{"compound": "MnFe5(100) slab", "space_group": "P2/m, No. 10", "system": "slab thickness = 7.2 Å", "method": "r²SCAN", "net magnetization [μ_B/atom]": 2.50}
{"compound": "Co3Ni(110) slab", "space_group": "P4/mmm, No. 123", "system": "slab thickness = 6.9 Å", "method": "vdW-DF-cx", "net magnetization [μ_B/atom]": 1.46}